According to GGA-PBEsol, Cs2F6InRb [Fm-3m] has a bulk modulus of 33 GPa.

According to SCAN, BaPt5 [P6/mmm] (+1.5% biaxial strain in the (0001) plane) has a density of states within about 0.2 eV of the Fermi level of 0.526 states/eV per atom.

According to GGA-PBE, Cd2HgSeTe2 [P3m1] (remark: doubtful) has a shear modulus (Hill average) of 12.78 GPa, a Young's modulus (Hill average) of 34.46 GPa, an elastic constant C11 of 57.97 GPa, an elastic constant C12 of 30.92 GPa, an elastic constant C13 of 24.66 GPa and an elastic constant C33 of 63.77 GPa.

According to GGA-PBEsol, Ta2Nb2TiMoN6 [P-6] has a density of states within about 0.4 eV of the Fermi level of 0.144 states/eV per atom.